Computed values

[PBEsol ΔSCF on r2SCAN+rVV10 geometries] amorphous SiO2 with 4.1 OH per nm², Cl atom (in BCl; bonded to B) of the adsorbed product of the step O-H* + O-BCl2* → (O)2BCl* + HCl (earlier: BCl3 binds at O-H and loses Cl as HCl), coverage 0.69 per nm² (remark: not checked against measurements; one small patch, and a learned potential made the glass; the surface is metastable, as it has a lower form; the product may have lower forms): E_B(Cl 2p3/2) − E_B(Cl 2p3/2, Cl bonded to B in BCl3 gas) = -1.10 eV
[RPBE ΔSCF on r2SCAN+rVV10 geometries] Ru(0001), with a quarter layer of O in hcp hollows (2×2), Cl atom (in Cl3MoO; bonded to Mo, and to Ru of the surface; one of 2 alike) of reacted MoOCl4 (split into Cl3MoO (on O and Ru) and Cl (on Ru)), coverage 0.99 per nm² (remark: not checked against measurements; other products may be lower): Cl 2p3/2 core-electron binding energy shift (ΔCEBE) relative to Cl bound to Mo in an isolated MoOCl4 molecule once the adsorbate-free substrate's work function is added = -2.31 eV